## zinc blende GaN doped with 41.7% Y on the cation sites, stress-free, one quasi-random Ga28Y20N48 cell
DFT (PBEsol) results
remark: the same calculation in HSE06 missed its lab check
calculated band gap (counting any defect levels): 1.56 eV

## wurtzite GaN with Er on 41.7% of the cation sites, stress-free, one quasi-random Ga28Er20N48 cell
r2SCAN meta-GGA results
remark: the same calculation in HSE06 missed its lab check; 4f levels left out
calculated band gap (counting any defect levels): 2.21 eV